formula; space group; system; theory; remark; result
TbRuO4; P2_1/c; -; r2SCAN; 4f levels left out; calculated band gap 0.80 eV
Ba2Sr2BeO5; P2_12_12_1; -; r²SCAN+rVV10; -; energy of formation -2.90 eV/atom
half-Heusler TiIrSb; -; -; the RPA on the bulk modulus (on r²SCAN's orbitals); -; bulk modulus by the RPA 172 GPa
MgNiGe3As4; P6_3/mmc; -; r²SCAN+rVV10; -; net moment 0.00 μB/atom
Ge2ON2; Cmc2_1; -; r2SCAN; -; net moment 0.00 μB/atom
Ni2IrO5; C2/c; -; r²SCAN+U; -; "density 8.26 g/cm³; energy above competing phases 47 meV/atom; states at Fermi level 0.34 per eV per atom"
CaAg2VO4; P42/mcm; -; r²SCAN+U; -; calculated band gap 0.00 eV
GaSiBO5; P21/c; -; r²SCAN+rVV10; -; net moment 0.00 μB/atom
YNiSn3; Pbcm; -; r2SCAN; -; "density 7.41 g/cm³; energy above competing phases 55 meV/atom; cohesive energy 4.14 eV/atom; states at Fermi level 0.46 per eV per atom"
LiPdAg4; C2/m; -; r2SCAN; -; bulk modulus 96 GPa
CsK2LiGe4; Pnma; (011) surface; r2SCAN; perhaps lowered by a distortion; surface energy 0.32 J/m2
(22-41) Ba2Sr3Si7 surface; P-62m; -; r2SCAN; -; surface energy 0.71 J/m2
CoFeNb2Te4; P3m1; double counting: fixed, kelvin: 600; PBEsol+DMFT at 600 K with a fixed double counting, paramagnetic; -; "paramagnet's gap by DMFT 0.0 eV; mass enhancement by DMFT 1.80; electronic heat capacity coefficient γ by DMFT, per formula unit 20.1 mJ/(mol K²); paramagnet's largest lasting local moment along one axis by DMFT 0.80 μB; largest instantaneous local moment along one axis by DMFT 1.88 μB"
La2TbTiO6; P-62m; -; r²SCAN+U; -; volume 15.9 Å³/atom
TiIn2Ge; P2_1/c; -; r2SCAN; -; volume 21.5 Å³/atom
Al2IrO5; C2/c; -; r2SCAN; -; "density 7.31 g/cm³; energy above competing phases 22 meV/atom; cohesive energy 5.97 eV/atom; states at Fermi level 0.21 per eV per atom"